DFT results

Compound  Symmetry  Case  Method  Average nearest-neighbor distance ⟨d_NN⟩ [Å]  Slab thickness between the outermost nuclei [Å]  Minimum distance between any two atoms [Å]
Sc3In2Se6  C2/m  (010) surface, 11.5 Å film  r²SCAN  2.682  10.25  2.531
Pt2Si3  P63/mmc  (10-10) surface, 10.1 Å film  r²SCAN  2.401  8.894  2.276